Computed values

The C_i defect in hexagonal tantalum nitride TaN (P-6m2) (most stable site, C takes a site of N and pushes that atom out, C next to 1 N, host N displaced off the lattice sites) was studied in r2SCAN, where its nearest C–N separation equals 1.28 angstrom and its C offset from the closest perfect-lattice N position (a vacancy) equals 0.61 angstrom.
gaseous CNMe⁻ (doublet, in loosely held pieces, anion of: methyl isocyanide) was studied in ωB97X-D3(BJ) (remark: the ion is at best metastable), where its minimum internuclear distance r_min(C–N) equals 1.170 angstrom and its minimum internuclear distance r_min(C–H) equals 1.084 angstrom.
Within r2SCAN, C migration by the interstitial mechanism in ZrN (Fm-3m) (at rest C takes a site of N and pushes that atom out, at the highest saddle for diffusion in three dimensions, C next to 4 N and 4 Zr) is found to have a nearest C–N separation of 1.87 angstrom, a nearest C–Zr separation of 2.02 angstrom, a distance from C to the nearest ideal N lattice site of 1.68 angstrom and a jump length of C of 0.64 angstrom.